Computed values

With r²SCAN+rVV10, we obtain for polar orthorhombic (Pca21) Hf0.5Zr0.5O2 with Mg on 3.12% of the cation sites and W on 3.12% of the cation sites (fully relaxed, one Hf15Zr15MgWO64 SQS, uniform switching through the tetragonal P4_2/nmc structure) (remark: the tetragonal structure is no minimum here, so the path may pass by others) a V/N_cation at the transition state of 33.49 Å3 and a theoretical band gap (at the transition state) of 3.16 eV.
With r²SCAN on HSE06 geometries, we obtain for a defect pair of a S atom occupying an O lattice site and a Ca atom occupying a Hf lattice site (S_O–Ca_Hf) in monoclinic HfO2 (charge -1, spin 1/2, on the O site with 3 Hf at a mean 2.08 Å, about C1 symmetry, nucleus: O with 3 Hf at 2.05 to 2.25 Å and 1 S at 2.35 Å, 2.35 Å from the atom with the most spin) (remark: this charge is never the stable one) an electric quadrupole interaction constant eQV_zz/h of O-17 of -2.83 MHz and an atomic spin population (Voronoi partitioning) of 0.264 electrons.
With HSE06 ΔSCF on r²SCAN+rVV10 geometries, we obtain for an F atom (bonded to Nb; accepting an H bond from O; one of 4 alike) of intact adsorbed NbF5 on α-cristobalite SiO2(101) surface with 4.9 single silanol groups per nm² (0.61 nm⁻² coverage) (remark: not checked against measurements) a F 1s core-level shift vs. the mean of the 5 F atoms bonded to Nb in gas-phase NbF5 of -1.50 eV.
Calculations on the decomposition of surface-bound CH3CH2I to surface-bound CH3CHI and H on Ru(0001) with 9.8 coadsorbed O atoms per nm² (cell cross-section 1.02 nm^2) with optB88-vdW//rev-vdW-DF2 (remark: the same calculation in rev-vdW-DF2 missed its lab check on clean surfaces' barriers; the layer rearranges into a higher form than its reference, and a lower one may exist; the clean surface's value is doubtful) yield a transition-state destabilization relative to the clean surface, both energies referenced to the gas (positive = less stable) of 1.33 eV.
With HSE06, we obtain for Ag on Zn's site in zinc-blende ZnSe (F-43m) (in its lowest form at each charge) (remark: not checked against measurements) a ΔV_rel (q = -1, EF = EV) of 7.3 Å3, a V_rel (q = -1, EF = CBM) of -4.3 Å3, a dE_f/dε_∥ ((001) biaxial strain, tension positive, charge state -1, EF = E_VBM) of -24 meV/% and a strain derivative of the defect formation energy under uniaxial tension along [110], charge state -1, Fermi level at the VBM of -12 meV/%.
Calculations on gaseous SbH(NEtMe)2 (name: bis(ethylmethylamido)hydridoantimony) with ωB97X-D3(BJ) yield a Hirshfeld charge on Sb of 0.36 e, a partial charge (Hirshfeld) of the lone H on central Sb of -0.07 e and a Hirshfeld charge on each ethylmethylamido ligand of -0.15 e.
Calculations on the etch step *GaBr2 + Br2(g) → *GaBr2-Br + Br (on 1 P), where Br is shared with Ga (Br2 splitting its Br-Br bond; once the site has reacted with 2 Br2) on bare GaP(110) (1.25 nm² cell) with r²SCAN+rVV10 (remark: its k-points omit Γ, so the gap may be too wide) yield a position of the slab's highest filled level prior to reaction, with the vacuum level set to zero of -6.23 eV and an energy of the lowest unoccupied state of the initial slab, referenced to vacuum of -4.47 eV.
With r²SCAN+rVV10, we obtain for a vertically stacked bilayer of SnSSe over ZrSe2 (SnSSe ordered S-Sn-Se from below) in AbC CbA stacking (sites labeled bottom to top, uppercase for anions and lowercase for cations, strained to the same lattice parameter) (remark: not checked against measurements) an energy referenced to the AbC AcB stacking order of 80.46 meV per unit cell, a van der Waals gap (distance between facing atomic planes) of 3.723 Å and an electrostatic potential jump from the vacuum below to the vacuum above of 379.7 mV.
Calculations on a free-standing (100) film of 6 cation layers cut from polar orthorhombic (Pca21) ZrO2 (polar axis c, 1×2 cell, bare, doped with 1 Y for Zr and 1 interstitial H per 51 Å² cell, dopants in the middle layers) with r²SCAN+rVV10 (remark: not checked against measurements; the doped film is only metastable) yield a mean change on doping in the bond vectors of cation layer 1, counted from the surface, mean of both faces of 0.03 Å, a mean change on doping in the bond vectors of cation layer 2, counted from the surface, mean of both faces of 0.06 Å and a mean change on doping in the bond vectors of cation layer 3, counted from the surface, mean of both faces of 0.13 Å.
With LAK on r²SCAN geometries, we obtain for a Ga atom (bonded to 4 O at 1.81 to 1.93 Å) in amorphous In-Ga-Zn oxide (In:Ga:Zn = 1:4:1) (defect-free, quenched sample 5) (remark: such values missed their lab check; a learned potential made the glass) a C_Q (e²qQ/h) of ⁷¹Ga of -12.7 MHz.
Calculations on interstitial C near the interface of nitrided SiO2 on 4H-SiC(11-20) (in 4H-SiC at 0.9 Å from interface 2, charge-dependent bonding: 1 C + 2 Si (+2), 4 Si (-2)) with HISS (remark: one site in one model; the defect moves or rebonds away from this site; the same calculation in HSE06 missed its lab check) yield a defect level (+1/0) above EV of 4H-SiC of 1.38 eV.
Calculations on a Hf atom (bonded to 5 O at 1.94 to 2.12 Å; 3.2 Å from the defect's centre; 1.4 Å into the amorphous HfO2 from the interface) at an O vacancy with added 2 H (charge +4; 0.3 Å into the amorphous HfO2 from the interface) in a stack of amorphous HfO2 on an amorphous SiO2 substrate with HSE06 ΔSCF (remark: atoms' shifts narrowly missed their lab check; one small model of the interface; includes a wider rearrangement of the stack; an unsure alignment; the passivant doesn't stay bonded at the defect; the frozen core made Hf's shifts 21% too large in test molecules) yield an EB(Hf 4f, with defect) − EB(Hf 4f, same atom without defect) of 1.47 eV.
With optB88-vdW//rev-vdW-DF2, we obtain for atomic H adsorbed on Si-terminated MnP-type RhSi(011) (axes b < a < c) precovered with 12.6 Si per nm² (cell cross-section 1.58 nm^2) (remark: the same calculation in rev-vdW-DF2 missed its lab check on clean surfaces; the search may have missed a lower arrangement of the layer) a H2(g)-referenced formation energy of -0.35 eV and a weakening of adsorption relative to the clean surface (positive if weaker) of -0.04 eV.
With r²SCAN+rVV10, we obtain for an isolated Pt adatom on V(110) (remark: this method missed its lab check on metal adatoms; the slab's magnetism may be an artefact) an E_ads (vs. isolated atom, negative = bound) of -7.153 eV.
With HISS, we obtain for a vacant Be site (Vac_Be) in α-BeO (net spin moment: 2 μB for charge 0, 1 μB for charge -1) (remark: such values missed their lab check) an emission linewidth at 0 K for hole capture by the -1 charge state of 0.77 eV.
Calculations on the V_Os–I complex in cubic AlOs (Pm-3m, #221) (I coordinated by 8 Al and 6 Os, vacancy formation energy included, I referenced to I2 gas and removed Os to elemental Os) with r2SCAN (remark: not checked against measurements) yield an E_sol (no ZPE) of 4.50 eV and a dissolution energy including zero-point vibrational energy of 4.52 eV.
With DD-r²SCAN, we obtain for a defect pair of a Hf atom occupying an Al lattice site and a Be atom occupying an Al lattice site (Hf_Al–Be_Al) in wurtzite AlN (most stable geometry for each charge state) (remark: not checked against measurements) a lowest principal value of the force dipole tensor at defect charge q = -1, Fermi level at the top of the valence band (positive when it dilates the crystal) of -2.3 eV, an elastic dipole P_mid (intermediate eigenvalue, positive for outward expansion of the crystal), charge -1, EF = VBM of 12.0 eV and a largest eigenvalue of the defect force-dipole tensor at charge -1, with the Fermi level at the valence band edge (positive when the defect expands the lattice) of 13.4 eV.
With optB88-vdW//rev-vdW-DF2, we obtain for adsorbed MoO2Br2 on the silicon-terminated (110) surface of Mo3Si already bearing 3.7 N(CH3)2 per square nanometer (cell cross-section 1.35 nm^2) (remark: the same calculation in rev-vdW-DF2 missed its lab check on clean surfaces; the layer rearranges into a higher form than its reference, and a lower one may exist; it may split as it lands; the search may have missed a lower arrangement of the layer) a weakening of adsorption relative to the clean surface (positive if weaker) of 0.72 eV.
Calculations on an ordered monolayer of the alcohol C8H18O (R-OH → RO* + ½ H2, R = octyl) on bare Ir(111) surface (5.24 molecules/nm², 1 per cell) with rev-vdW-DF2 (remark: not checked against measurements; a thicker slab probably binds a little more strongly) yield an energy of reaction per attached molecule starting from the unfunctionalised substrate and the gas (negative if downhill) of -0.58 eV and an area-normalised energy of reaction between the uncoated substrate and the vapour (negative when exothermic) of -3.0 eV/nm².
Calculations on the reaction Hf(CH3)2Cp2* + H* → Hf(CH3)2(Cp)* + CpH* on Si-terminated HfSi(210) (axes b < c < a) with harmonic transition-state theory on optB88-vdW//rev-vdW-DF2 (remark: the same calculation in rev-vdW-DF2 missed its lab check on barriers; only an estimate, as no saddle converged) yield a log10 k_fwd (s⁻¹ per site, unit coverages) at 200 °C of 2.0, a log10 k_fwd (s⁻¹ per site, unit coverages) at 300 °C of 3.8, a log10 k_fwd (s⁻¹ per site, unit coverages) at 400 °C of 5.1 and a log10 of the reverse rate coefficient in s⁻¹ per surface site at 300 °C, for unit coverages of the reacting species of 2.0.
Calculations on heavily selenium-doped In2O3 (Ia-3) with 6.25% indium-site substitution (1.9×10²¹ cm⁻³) (charge-neutral periodic doping, site bonded to 6 oxygen atoms, cell fixed to the undoped r2SCAN lattice, dopant site symmetry 1, no spin-orbit interaction) with HSE06 on r²SCAN geometries (remark: this method missed its lab check; another form is close in energy, and other methods may prefer it) yield a theoretical band gap change of the undoped host at the same electron concentration in a jellium background of -0.203 eV, an increase in the absorption threshold energy on adding the same number of electrons to the undoped host in jellium of 1.597 eV, a m*e,opt of the undoped host at matched carrier density with jellium compensation of 0.428 m_e and an unscreened plasma frequency of the undoped host with the same number of electrons in a jellium background of 2.48 eV.
Calculations on the ligand transfer O* + TiF4 → O-TiF3* + F*, which hands F to a top Al atom (originally bonded to 3 O) on clean α-Al2O3(0001) (1.37 nm^2 surface supercell) with r²SCAN+rVV10 yield a ZPE correction to the activation energy from the adsorbed state of -0.02 eV, a difference in zero-point vibrational energy between the transition state and the separated reactants of 0.04 eV, a zero-point energy correction to the pre-reaction adsorption energy of 0.06 eV and a ΔE_ZPE for the reaction, from isolated reactants to product of 0.04 eV.
With r2SCAN, we obtain for near-interfacial N_i defect in an a-Al2O3/a-InGaZn4O7 stack (1.7 Å inward from interface 1 in amorphous InGaZn4O7, bonded to 1 Al + 2 O at q = +3 and to 1 O + 3 Zn at q = -1) (remark: one site in one model; the glass itself may hold the carrier; not converged with the cell's size; its depth differs with its charge; the same calculation in HSE06 missed its lab check) a (+3/+2) charge transition level above the a-InGaZn4O7 VBM of 0.39 eV.
With DLPNO-CCSD(T)/CBS//B3LYP-D4 plus ωB97M-V/SMD solvation, we obtain for the aqueous reaction H2O2 + SiF(OH)2(NHSiH3) → SiH3(NH2) + SiF(OH)2(OOH) (undissociated molecules at 1 mol/L in pure water, no explicit solvent) (remark: checked against only a few measurements) a ΔG of reaction (25 °C) of -5.8 kJ/mol.
With LAK on r²SCAN geometries, we obtain for an In atom (bonded to 6 O at 2.10 to 2.29 Å) in a-In–Ga–Zn–O with cation ratio In:Ga:Zn = 3:2:1 (defect-free, melt-quenched sample 3) (remark: such values missed their lab check, which had only other elements; a learned potential made the glass) a ¹¹⁵In NQCC (C_Q) of -166 MHz.
Calculations on Ga on Hf's site near the interface of amorphous HfO2 on amorphous InGaZnO4 (0.6 Å into the amorphous HfO2 from interface 2, at a site bonded to 8 O) with TASK (remark: one site in one model; a metastable level in HSE06; the glass itself may hold the carrier; the same calculation in HSE06 missed its lab check) yield a (0/-1) charge transition level above the a-InGaZnO4 VBM of 0.68 eV.
Calculations on an O atom (bonded to 3 In and 1 Ga; 3.78 Å from the defect) at an O vacancy holding one H (charge -1; as H on metal; the missing O was bonded to 1 In and 2 Ga; nearest metals Ga at 1.8 Å, Ga at 2.0 Å, In at 2.4 Å, Ga at 2.8 Å and In at 3.1 Å) in a-InGaO (In:Ga = 2:1) with LAK on r²SCAN geometries (remark: such values missed their lab check; a learned potential made the glass; it may ionize in a larger cell; metals trap two of the electrons, and in HSE06 such forms are almost never as stable as charge +1) yield a C_Q (e²qQ/h) of ¹⁷O of -1.96 MHz.
With LDA, we obtain for tetragonal (P42/nmc) ZrO2 with Nd on 6.25% of the cation sites and compensating vacancies on 1.56% of the O sites (clamped to the polar phase's (111) plane at -2% biaxial strain, in its own lowest orientation, one quasi-random Zr30Nd2O63 cell) (remark: not checked against measurements) a one third of the trace of the optical dielectric tensor of 5.53.
Calculations on the reaction Hf-O + HCl → Hf-Cl + H-O of one molecule with one Hf-O bond in Hf2Si2O5N2 (amorphous) (at one 2.02 Å bond picked for a low transition state, with the attacked Hf bonded to 3 O and 2 N, and the leaving O to 1 Si and 1 Hf at an angle of 104° to the bond) with PBE0-D3(BJ) on r²SCAN+rVV10 geometries (remark: barely checked against measurements; a learned potential made the glass; probably about 0.2 eV too low, to judge by coupled cluster on molecules; the search is unsure in glasses with a metal; the attacked bond doesn't fully break) yield a transition-state energy relative to the gas-phase molecule and pristine glass of 0.21 eV and a reaction barrier measured from the molecule's most stable state beside the bond of 0.08 eV.
With ωB97M-V/SMD//B3LYP-D4, we obtain for the aqueous cleavage of the Si-N bond of Si(CH3)2(NH2)-NHSiH3 (a cluster model of SiCN) by H2PO4⁻ (3 further explicit waters, etchant at 1 mol/L, associative path) (remark: this method missed its lab check; the change with temperature is unreliable; ωB97M-V's Si-N barriers are far below those from measured etch rates) a Gibbs free energy barrier at 80 °C (largest rise from the reactants or any preceding minimum) of 50.9 kJ/mol, a log10 of the Eyring rate constant per bond (s⁻¹) at 80 °C and 1 M etchant of 5.3, a Gibbs free energy barrier at 160 °C (largest rise from the reactants or any preceding minimum) of 66.3 kJ/mol and a log10 of the Eyring rate constant per bond (s⁻¹) at 160 °C and 1 M etchant of 5.0.
Calculations on electron-impact ion-pair formation from the gas-phase NbCl5–tetrahydrofuran adduct, giving NbCl5⁻ and the THF radical cation with the electron scattered (thf: tetrahydrofuran) with B2GP-PLYP-D3(BJ)//ωB97X-D3(BJ) (remark: not checked against measurements) yield a thermochemical threshold at 0 K of 7.33 eV.
With HISS, we obtain for interstitial O near the interface of Al2O3 on cation-terminated In0.5Ga0.5As(001) (0.7 Å into the In0.5Ga0.5As from interface 2, the lower cation-terminated (001) face of In0.5Ga0.5As against Al2O3, bonded to 1 As + 1 In at charge +2, bonded to 1 Al + 1 Ga + 1 In at charge -2) (remark: one site in one model; shallow levels aren't counted; includes a wider rearrangement of the stack; the defect moves or rebonds away from this site; a charge may be bound only by the small cell; its depth differs with its charge) a stable charge state q at EF = EV (In0.5Ga0.5As) of 0.00 e and a thermodynamically stable charge state at EF = E_CBM in In0.5Ga0.5As of -2 e.